{"compound": "thermal ALD of NbSi2 on Si-terminated NbSi2(10-12) from NbCl5, then SiHCl3, then H2", "system": "doses: 10 Pa for 2 s then 100 Pa for 10 s then 100 Pa for 10 s, with 5 s purges", "method": "a mean-field microkinetic model on optB88-vdW//rev-vdW-DF2 (worse than guessing on published processes)", "remark": "this model missed its lab check; some by-products' volatility is assumed; saturation is unsure, as dense layers rebuild the surface; no growth of NbSi2, with solid Nb3Cl8 favoured; that may be false, as this functional puts deposition too far uphill; not yet steady; the outcome rests on a by-product's vapour pressure, which is very unsure", "net areal density of Nb atoms added per cycle at 100 °C [atoms/nm²]": 0.00, "net areal density of Si atoms added per cycle at 100 °C [atoms/nm²]": 0.00}